Relaxed structures from a DFT study of V on Al's site at the threading edge (a-type) dislocation in AlN (P63mc)

They can include metastable forms and reference structures, such as a clean host or a free molecule. Learned potentials proposed many of the starting structures, and made any amorphous part.

The defect in the dipole's cell (Al339N340V, charge +1, net moment 1 μB), relaxed in r2SCAN:
680
Lattice="26.4386 0 -0.0002 1.6211 26.9622 -0.0001 0 0 9.9566" pbc="T T T"
Al 22.191 16.172 0.008
Al 20.931 19.094 0.028
Al 23.462 19.072 0.025
Al 18.103 19.35 0.004
Al 26.268 19.323 0
Al 20.334 21.921 0.036
Al 23.963 21.881 0.02
Al 17.023 22.113 0.001
Al 27.321 22.072 -0.001
N 8.982 9.06 1.819
N 18.919 0.206 1.901
N 22.187 0.178 1.9
N 15.623 0.344 1.902
N 25.479 0.26 1.899
N 2.367 0.419 1.898
N 12.299 0.539 1.901
N 5.695 0.585 1.899
N 8.997 0.648 1.901
N 20.568 2.831 1.895
N 23.808 2.843 1.895
N 0.64 2.938 1.896
N 17.323 2.904 1.897
N 3.957 3.101 1.898
N 14.033 3.06 1.899
N 7.323 3.3 1.901
N 10.679 3.279 1.902
N 19.006 5.521 1.892
N 22.189 5.486 1.89
N 25.38 5.53 1.891
N 15.802 5.636 1.897
N 2.167 5.653 1.896
N 12.527 5.843 1.904
N 5.463 5.869 1.905
N 8.985 6.245 1.93
N 20.659 8.189 1.882
N 23.725 8.189 1.882
N 17.614 8.285 1.883
N 26.778 8.287 1.882
N 3.335 8.476 1.878
N 14.626 8.465 1.88
N 11.752 8.738 1.856
N 6.205 8.762 1.854
N 22.192 10.883 1.874
N 25.176 10.949 1.874
N 19.211 10.954 1.875
N 1.681 11.141 1.876
N 16.272 11.144 1.878
N 4.585 11.387 1.87
N 13.37 11.377 1.871
N 7.484 11.627 1.855
N 10.478 11.622 1.856
N 20.718 13.607 1.865
N 23.666 13.599 1.865
N 17.81 13.82 1.877
N 26.578 13.806 1.875
N 3.049 14.044 1.876
N 14.901 14.047 1.877
N 5.981 14.248 1.87
N 11.974 14.246 1.871
N 8.979 14.317 1.868
N 22.192 16.228 1.852
N 19.336 16.478 1.874
N 25.05 16.452 1.869
N 1.507 16.706 1.879
N 16.437 16.721 1.881
N 4.457 16.893 1.877
N 13.492 16.899 1.879
N 7.463 16.99 1.876
N 10.49 16.992 1.876
N 20.908 19.139 1.872
N 23.482 19.118 1.87
N 26.296 19.35 1.878
N 18.079 19.376 1.883
N 2.832 19.522 1.883
N 15.106 19.543 1.885
N 5.888 19.634 1.883
N 12.059 19.646 1.884
N 8.975 19.677 1.883
N 23.927 21.834 1.913
N 20.396 21.859 1.916
N 27.316 22.046 1.904
N 17.032 22.089 1.906
N 4.151 22.208 1.895
N 13.782 22.246 1.897
N 7.374 22.304 1.892
N 10.575 22.318 1.893
N 22.167 24.471 1.909
N 25.492 24.538 1.906
N 18.844 24.588 1.908
N 2.396 24.714 1.9
N 15.516 24.79 1.902
N 5.704 24.872 1.897
N 12.233 24.927 1.899
N 8.976 24.955 1.897
Al 22.189 17.96 2.45
Al 22.194 20.676 2.377
Al 18.932 2.017 2.476
Al 22.189 1.987 2.475
Al 25.46 2.063 2.476
Al 2.329 2.215 2.476
Al 15.65 2.152 2.476
Al 5.668 2.392 2.476
Al 12.325 2.35 2.476
Al 8.997 2.466 2.476
Al 20.589 4.63 2.476
Al 23.793 4.641 2.476
Al 0.581 4.733 2.477
Al 17.379 4.704 2.477
Al 3.855 4.891 2.479
Al 14.128 4.857 2.479
Al 7.222 5.097 2.497
Al 10.786 5.073 2.501
Al 19.104 7.317 2.479
Al 22.192 7.28 2.478
Al 25.285 7.324 2.479
Al 1.911 7.444 2.481
Al 16.049 7.43 2.481
Al 4.904 7.634 2.482
Al 13.061 7.614 2.483
Al 7.719 7.939 2.49
Al 10.23 7.919 2.487
Al 20.681 9.975 2.478
Al 23.704 9.975 2.478
Al 17.683 10.078 2.479
Al 26.707 10.079 2.478
Al 3.218 10.273 2.476
Al 14.739 10.265 2.477
Al 6.116 10.536 2.472
Al 11.84 10.518 2.472
Al 8.979 10.76 2.47
Al 19.207 12.732 2.477
Al 22.191 12.654 2.475
Al 25.178 12.726 2.476
Al 1.668 12.935 2.475
Al 16.284 12.94 2.476
Al 4.579 13.173 2.474
Al 13.374 13.167 2.474
Al 7.497 13.378 2.475
Al 10.46 13.374 2.475
Al 20.696 15.362 2.475
Al 23.683 15.353 2.473
Al 17.809 15.61 2.478
Al 26.577 15.592 2.476
Al 3.042 15.835 2.476
Al 14.906 15.84 2.477
Al 5.987 16.022 2.476
Al 11.965 16.021 2.477
Al 8.977 16.087 2.476
Al 24.966 18.23 2.47
Al 19.417 18.262 2.476
Al 1.405 18.498 2.479
Al 16.533 18.516 2.482
Al 4.394 18.677 2.476
Al 13.55 18.685 2.478
Al 7.443 18.771 2.475
Al 10.508 18.773 2.476
Al 18.616 21.119 2.461
Al 25.725 21.084 2.455
Al 2.576 21.294 2.471
Al 15.347 21.32 2.473
Al 5.792 21.416 2.473
Al 12.153 21.43 2.474
Al 8.976 21.462 2.474
Al 23.843 23.642 2.471
Al 20.484 23.667 2.472
Al 27.212 23.835 2.474
Al 17.128 23.884 2.476
Al 4.089 23.996 2.474
Al 13.839 24.039 2.476
Al 7.357 24.095 2.474
Al 10.595 24.111 2.475
Al 22.169 26.298 2.475
Al 18.867 26.405 2.475
Al 25.469 26.352 2.475
Al 2.359 26.51 2.475
Al 15.544 26.595 2.475
Al 5.683 26.669 2.474
Al 12.247 26.732 2.475
Al 8.977 26.757 2.474
N 7.689 7.845 4.342
N 10.263 7.83 4.342
N 8.979 10.73 4.328
N 20.687 15.337 4.349
N 23.69 15.328 4.347
N 22.185 17.899 4.307
N 18.932 2.033 4.387
N 22.189 2.004 4.386
N 25.461 2.086 4.385
N 2.33 2.243 4.386
N 15.649 2.173 4.388
N 5.672 2.419 4.391
N 12.32 2.374 4.392
N 8.997 2.489 4.392
N 20.591 4.642 4.38
N 0.576 4.75 4.381
N 17.384 4.716 4.382
N 23.792 4.655 4.38
N 3.849 4.912 4.386
N 14.132 4.875 4.387
N 7.234 5.127 4.394
N 10.767 5.106 4.393
N 19.109 7.315 4.371
N 22.192 7.282 4.371
N 25.279 7.325 4.37
N 1.895 7.437 4.368
N 16.064 7.42 4.37
N 4.871 7.609 4.362
N 13.093 7.588 4.363
N 20.679 9.968 4.365
N 23.705 9.969 4.365
N 17.678 10.063 4.366
N 26.711 10.066 4.365
N 14.735 10.245 4.366
N 3.222 10.254 4.364
N 6.119 10.507 4.353
N 11.837 10.49 4.354
N 22.19 12.643 4.359
N 19.196 12.716 4.362
N 25.188 12.71 4.361
N 1.68 12.916 4.365
N 16.272 12.92 4.367
N 13.363 13.146 4.363
N 4.59 13.153 4.362
N 7.503 13.359 4.351
N 10.453 13.354 4.352
N 17.804 15.59 4.366
N 26.583 15.572 4.363
N 3.048 15.818 4.367
N 14.901 15.823 4.369
N 5.992 16.009 4.363
N 11.96 16.008 4.364
N 8.977 16.077 4.362
N 19.425 18.233 4.36
N 24.96 18.197 4.351
N 1.39 18.484 4.374
N 16.549 18.501 4.377
N 4.387 18.672 4.373
N 13.557 18.678 4.375
N 7.441 18.77 4.372
N 10.51 18.771 4.372
N 22.191 20.7 4.416
N 18.64 21.122 4.405
N 25.697 21.087 4.402
N 2.558 21.305 4.39
N 15.365 21.327 4.391
N 5.785 21.428 4.383
N 12.16 21.439 4.384
N 8.977 21.473 4.381
N 20.483 23.684 4.4
N 23.842 23.657 4.399
N 17.131 23.903 4.394
N 27.207 23.856 4.391
N 4.086 24.019 4.387
N 7.357 24.115 4.385
N 10.597 24.128 4.385
N 13.842 24.057 4.389
N 22.168 26.311 4.393
N 18.865 26.424 4.393
N 25.469 26.372 4.391
N 2.359 26.538 4.388
N 15.541 26.619 4.391
N 5.685 26.697 4.388
N 8.978 26.78 4.388
N 12.246 26.754 4.389
Al 12.537 5.849 4.939
Al 5.449 5.877 4.938
Al 8.979 6.301 4.861
Al 8.981 9 4.94
Al 22.192 16.191 4.918
Al 23.445 19.044 4.931
Al 20.951 19.07 4.941
Al 18.915 0.234 4.965
Al 22.189 0.206 4.965
Al 25.486 0.293 4.964
Al 15.615 0.374 4.964
Al 2.372 0.452 4.964
Al 5.698 0.612 4.962
Al 12.292 0.566 4.963
Al 8.995 0.67 4.961
Al 17.322 2.926 4.962
Al 20.569 2.852 4.963
Al 23.81 2.866 4.962
Al 0.642 2.965 4.961
Al 3.958 3.128 4.959
Al 14.03 3.085 4.96
Al 7.323 3.326 4.953
Al 10.676 3.307 4.953
Al 19.01 5.53 4.961
Al 22.19 5.496 4.961
Al 25.378 5.541 4.96
Al 15.811 5.644 4.957
Al 2.158 5.664 4.955
Al 20.659 8.184 4.964
Al 23.726 8.184 4.964
Al 17.615 8.274 4.965
Al 26.777 8.279 4.964
Al 14.631 8.447 4.964
Al 3.33 8.459 4.963
Al 6.211 8.725 4.954
Al 11.748 8.702 4.954
Al 19.201 10.934 4.966
Al 22.192 10.866 4.966
Al 25.186 10.931 4.965
Al 1.693 11.119 4.964
Al 16.259 11.12 4.965
Al 4.599 11.362 4.962
Al 13.355 11.351 4.962
Al 7.495 11.597 4.959
Al 10.465 11.591 4.959
Al 20.708 13.577 4.965
Al 23.676 13.571 4.965
Al 17.792 13.793 4.965
Al 26.596 13.78 4.964
Al 3.068 14.019 4.964
Al 14.882 14.021 4.965
Al 5.996 14.227 4.964
Al 11.959 14.224 4.964
Al 8.979 14.299 4.962
Al 19.328 16.445 4.964
Al 25.059 16.419 4.963
Al 1.518 16.682 4.968
Al 16.427 16.697 4.969
Al 4.466 16.877 4.968
Al 13.482 16.882 4.969
Al 7.466 16.98 4.966
Al 10.486 16.981 4.967
Al 26.267 19.324 4.977
Al 18.105 19.351 4.98
Al 2.821 19.514 4.973
Al 15.116 19.533 4.975
Al 5.885 19.633 4.97
Al 12.062 19.643 4.97
Al 8.976 19.678 4.968
Al 20.355 21.905 4.997
Al 23.958 21.87 4.988
Al 17.026 22.112 4.975
Al 27.319 22.071 4.973
Al 4.151 22.227 4.969
Al 7.374 22.319 4.967
Al 10.575 22.331 4.967
Al 13.781 22.261 4.97
Al 22.168 24.5 4.97
Al 18.831 24.622 4.97
Al 25.502 24.572 4.968
Al 2.402 24.747 4.968
Al 15.507 24.817 4.968
Al 5.708 24.898 4.966
Al 12.229 24.949 4.966
Al 8.977 24.976 4.965
N 11.753 8.739 6.834
N 6.205 8.762 6.832
N 8.982 9.06 6.797
N 4.585 11.387 6.848
N 13.37 11.378 6.85
N 7.484 11.628 6.834
N 10.478 11.622 6.835
N 20.72 13.601 6.844
N 23.666 13.591 6.843
N 5.981 14.248 6.848
N 11.975 14.247 6.849
N 8.979 14.317 6.846
N 22.197 16.202 6.794
N 25.048 16.441 6.847
N 20.943 19.121 6.827
N 23.452 19.077 6.808
N 18.919 0.204 6.88
N 22.187 0.176 6.879
N 15.624 0.342 6.88
N 25.478 0.258 6.878
N 2.366 0.418 6.876
N 12.299 0.538 6.88
N 5.695 0.585 6.878
N 8.997 0.648 6.88
N 20.568 2.83 6.873
N 23.808 2.842 6.873
N 0.64 2.937 6.874
N 17.323 2.903 6.875
N 3.957 3.1 6.876
N 14.034 3.059 6.878
N 7.323 3.3 6.88
N 10.679 3.279 6.88
N 19.006 5.521 6.87
N 22.189 5.485 6.868
N 25.38 5.529 6.87
N 15.802 5.635 6.875
N 2.167 5.652 6.875
N 12.527 5.843 6.883
N 5.463 5.869 6.883
N 8.985 6.245 6.909
N 20.659 8.188 6.86
N 23.726 8.188 6.86
N 17.614 8.284 6.861
N 26.779 8.286 6.86
N 3.335 8.476 6.856
N 14.626 8.465 6.858
N 22.192 10.88 6.852
N 25.177 10.946 6.852
N 19.211 10.952 6.853
N 1.681 11.141 6.855
N 16.273 11.144 6.856
N 17.812 13.819 6.855
N 26.577 13.804 6.853
N 3.048 14.045 6.854
N 14.902 14.048 6.856
N 19.343 16.469 6.85
N 1.505 16.707 6.857
N 16.442 16.722 6.859
N 4.456 16.893 6.855
N 13.494 16.9 6.857
N 7.463 16.99 6.854
N 10.491 16.992 6.855
N 26.271 19.346 6.859
N 18.102 19.374 6.863
N 2.825 19.522 6.861
N 15.113 19.543 6.864
N 5.886 19.634 6.862
N 12.061 19.646 6.863
N 8.976 19.677 6.862
N 20.414 21.841 6.895
N 23.915 21.812 6.893
N 27.314 22.043 6.88
N 17.035 22.087 6.883
N 4.15 22.208 6.873
N 13.783 22.246 6.875
N 7.373 22.303 6.87
N 10.575 22.318 6.871
N 22.168 24.466 6.887
N 25.49 24.532 6.884
N 18.846 24.582 6.886
N 2.395 24.713 6.878
N 15.516 24.789 6.88
N 5.704 24.871 6.875
N 12.233 24.927 6.877
N 8.976 24.955 6.875
Al 11.84 10.519 7.45
Al 8.979 10.76 7.448
Al 22.178 20.73 7.356
Al 18.612 21.121 7.442
Al 25.731 21.086 7.44
Al 2.576 21.295 7.45
Al 23.842 23.638 7.447
Al 20.486 23.664 7.448
Al 18.933 2.016 7.454
Al 22.189 1.986 7.454
Al 25.46 2.062 7.454
Al 2.329 2.215 7.454
Al 15.651 2.151 7.454
Al 12.325 2.35 7.455
Al 5.668 2.392 7.454
Al 8.997 2.466 7.454
Al 20.589 4.63 7.455
Al 23.793 4.64 7.455
Al 0.581 4.732 7.455
Al 17.379 4.703 7.455
Al 3.855 4.891 7.457
Al 14.128 4.857 7.457
Al 7.222 5.097 7.475
Al 10.786 5.073 7.479
Al 19.104 7.316 7.458
Al 22.192 7.279 7.456
Al 25.285 7.323 7.457
Al 1.911 7.444 7.459
Al 16.049 7.43 7.46
Al 4.904 7.634 7.461
Al 13.061 7.614 7.461
Al 7.719 7.939 7.469
Al 10.23 7.919 7.466
Al 20.681 9.973 7.456
Al 23.704 9.973 7.456
Al 17.683 10.076 7.457
Al 26.708 10.077 7.456
Al 3.218 10.273 7.454
Al 14.739 10.265 7.455
Al 6.115 10.536 7.45
Al 22.191 12.647 7.455
Al 19.205 12.727 7.455
Al 25.181 12.72 7.454
Al 1.669 12.934 7.454
Al 16.284 12.939 7.455
Al 4.578 13.174 7.452
Al 13.375 13.168 7.453
Al 7.497 13.378 7.453
Al 10.46 13.374 7.453
Al 20.682 15.343 7.457
Al 23.702 15.331 7.457
Al 17.808 15.607 7.456
Al 26.582 15.588 7.455
Al 3.042 15.836 7.454
Al 14.908 15.841 7.455
Al 5.986 16.022 7.455
Al 11.966 16.022 7.455
Al 8.977 16.087 7.454
V 22.188 17.909 7.484
Al 19.425 18.245 7.457
Al 24.959 18.209 7.456
Al 1.397 18.498 7.455
Al 16.542 18.517 7.458
Al 4.391 18.677 7.455
Al 13.553 18.686 7.456
Al 7.442 18.771 7.454
Al 10.509 18.773 7.454
Al 15.348 21.32 7.452
Al 5.791 21.416 7.452
Al 12.153 21.43 7.453
Al 8.977 21.462 7.452
Al 27.212 23.833 7.453
Al 17.128 23.883 7.454
Al 4.089 23.996 7.453
Al 13.839 24.039 7.454
Al 7.357 24.094 7.453
Al 10.595 24.11 7.453
Al 22.169 26.296 7.453
Al 25.468 26.349 7.453
Al 18.868 26.403 7.453
Al 2.359 26.509 7.454
Al 15.544 26.595 7.454
Al 5.683 26.669 7.453
Al 12.247 26.732 7.453
Al 8.977 26.757 7.453
N 19.11 7.315 9.349
N 22.192 7.282 9.349
N 25.279 7.325 9.349
N 1.895 7.437 9.347
N 16.064 7.42 9.348
N 4.871 7.609 9.34
N 13.093 7.588 9.342
N 7.689 7.845 9.32
N 10.263 7.831 9.32
N 20.679 9.969 9.344
N 23.705 9.97 9.343
N 17.679 10.064 9.345
N 26.711 10.067 9.343
N 14.735 10.245 9.344
N 3.222 10.254 9.343
N 6.119 10.507 9.331
N 11.837 10.49 9.333
N 8.979 10.73 9.306
N 22.19 12.645 9.338
N 19.196 12.718 9.339
N 25.188 12.712 9.338
N 1.679 12.916 9.343
N 16.273 12.92 9.344
N 13.363 13.146 9.341
N 4.59 13.153 9.34
N 7.503 13.359 9.329
N 10.453 13.354 9.33
N 20.694 15.344 9.327
N 23.682 15.335 9.326
N 17.808 15.592 9.343
N 26.579 15.575 9.341
N 3.047 15.818 9.345
N 14.902 15.822 9.347
N 5.991 16.009 9.341
N 11.961 16.008 9.342
N 8.977 16.077 9.34
N 22.186 17.912 9.333
N 19.436 18.237 9.335
N 24.944 18.203 9.33
N 1.387 18.482 9.348
N 7.441 18.77 9.35
N 18.932 2.033 9.365
N 22.189 2.004 9.364
N 25.461 2.086 9.363
N 2.33 2.243 9.364
N 15.649 2.173 9.366
N 5.672 2.419 9.369
N 12.32 2.374 9.37
N 8.997 2.489 9.37
N 20.591 4.642 9.358
N 0.576 4.75 9.359
N 17.384 4.716 9.36
N 23.792 4.655 9.358
N 3.849 4.912 9.364
N 14.132 4.875 9.365
N 7.234 5.127 9.372
N 10.767 5.107 9.372
N 16.551 18.5 9.351
N 4.385 18.671 9.351
N 13.559 18.678 9.352
N 10.51 18.771 9.35
N 22.203 20.692 9.399
N 18.637 21.123 9.382
N 25.699 21.089 9.382
N 2.558 21.304 9.369
N 15.364 21.326 9.37
N 5.785 21.428 9.361
N 12.16 21.439 9.362
N 8.977 21.473 9.359
N 20.481 23.688 9.373
N 23.842 23.66 9.372
N 17.13 23.903 9.372
N 27.207 23.856 9.369
N 4.086 24.019 9.366
N 7.357 24.114 9.363
N 10.597 24.128 9.364
N 13.842 24.057 9.367
N 22.168 26.311 9.371
N 18.864 26.425 9.37
N 25.469 26.373 9.368
N 2.359 26.538 9.366
N 15.541 26.619 9.369
N 5.685 26.697 9.366
N 8.978 26.78 9.366
N 12.246 26.754 9.367
Al 8.979 6.301 9.839
Al 18.915 0.235 9.944
Al 22.19 0.206 9.943
Al 25.486 0.294 9.942
Al 15.614 0.375 9.943
Al 2.372 0.452 9.942
Al 5.698 0.612 9.94
Al 12.292 0.566 9.941
Al 8.995 0.67 9.939
Al 17.322 2.926 9.941
Al 20.569 2.852 9.941
Al 23.81 2.866 9.941
Al 0.642 2.965 9.94
Al 3.958 3.129 9.937
Al 14.03 3.086 9.938
Al 7.323 3.326 9.931
Al 10.676 3.307 9.931
Al 19.01 5.531 9.939
Al 22.19 5.497 9.94
Al 25.378 5.542 9.938
Al 15.811 5.644 9.935
Al 2.158 5.665 9.934
Al 12.537 5.85 9.918
Al 5.449 5.877 9.916
Al 20.659 8.184 9.943
Al 23.726 8.185 9.942
Al 17.615 8.275 9.943
Al 26.777 8.279 9.942
Al 14.631 8.447 9.942
Al 3.33 8.459 9.941
Al 6.211 8.725 9.932
Al 11.748 8.702 9.933
Al 8.981 9 9.918
Al 19.201 10.935 9.945
Al 22.192 10.867 9.946
Al 25.186 10.932 9.945
Al 1.693 11.12 9.943
Al 16.26 11.121 9.943
Al 4.599 11.362 9.94
Al 13.355 11.351 9.941
Al 7.495 11.597 9.937
Al 10.465 11.591 9.938
Al 20.707 13.578 9.948
Al 23.676 13.571 9.947
Al 17.792 13.794 9.945
Al 26.596 13.781 9.944
Al 3.068 14.019 9.943
Al 14.882 14.021 9.944
Al 5.996 14.226 9.942
Al 11.959 14.224 9.943
Al 8.979 14.299 9.94
Al 25.058 16.423 9.949
Al 1.517 16.682 9.947
Al 16.427 16.696 9.949
Al 4.465 16.876 9.947
Al 13.483 16.882 9.948
Al 7.466 16.98 9.945
Al 10.487 16.981 9.945
Al 5.884 19.633 9.948
Al 12.062 19.643 9.948
Al 8.975 19.678 9.947
Al 4.151 22.227 9.948
Al 7.374 22.319 9.946
Al 10.575 22.331 9.946
Al 13.78 22.261 9.949
Al 22.167 24.502 9.95
Al 18.828 24.626 9.949
Al 25.503 24.574 9.948
Al 2.402 24.747 9.946
Al 15.507 24.818 9.946
Al 5.708 24.898 9.944
Al 12.229 24.949 9.944
Al 8.977 24.976 9.943
Al 19.328 16.448 9.95
Al 2.82 19.513 9.952
Al 15.116 19.532 9.953
